First-principles data

When Al on Hf's site next to Sc on Hf's site in monoclinic HfO2 (P21/c) (charge -1, spin 1/2, about C1 symmetry, nucleus: Hf with 7 O at 2.04 to 2.25 Å, 6.7 Å from the atom with the most spin) is calculated with PBEsol on HSE06 geometries (remark: this charge is never the stable one), the Voronoi spin population of the atom is 0.001 electrons.